First-principles data

Compound; Symmetry; Case; Theory; Remark; Result
Nb3Mo5; Fmmm; -; r²SCAN; -; "ρ 9.613 g/cm3; mean distance to the closest neighbouring atom 2.762 Å; cell length a 6.401 Å; cell length b 9.007 Å; c-axis lattice parameter 9.091 Å; ⟨dNN⟩ (Nb site, 8-fold coordination) 2.771 Å"
SrMoF6 (strontium molybdenum fluoride); I4/m; uniaxial strain ε = +1% along [110]; MACE-MPA-0 (machine-learned potential); without LO-TO splitting; ω_max(Γ) 582 cm^-1
InGa3BAs5; R3m; -; r²SCAN; without LO-TO splitting; ω_max(Γ) 633 cm^-1
LaCd intermetallic; R-3m; -; SCAN; -; mean density of states in a window of roughly ±0.4 eV centred on EF 1.037 states/eV per atom
VWTiRu intermetallic; F-43m; -; r²SCAN; -; bulk modulus B 240 GPa
Mn2Ru4Al3In3; I4/mmm; on the lattice of Mn2Fe4Al3In3; DFT-LDA; -; computed energy gap 0.0 eV
Cd2HgS2Se; P1; -; DFT-LDA; -; harmonic average of the effective mass of holes over crystal directions 0.559 m₀
Rb2AuAgSe2 (rubidium gold silver selenide); C2/m; -; WC; -; heat of formation -0.7 eV/atom
ordered Cd0.75Zn0.25S0.75Se0.25; P3m1; -; r²SCAN; -; heat of formation -0.8 eV/atom
Cd4SnSe5 (cadmium tin selenide); I4/mmm; -; HSE; -; heat of formation -0.6 eV/atom
ZrTa2C2 (zirconium tantalum carbide); Immm; -; HSE; -; V/N 14 Å^3/atom
Rb2AsOF5; I4mm; (110) plane strained biaxially by +1%; HSE; -; computed minimum vertical band gap 5.472 eV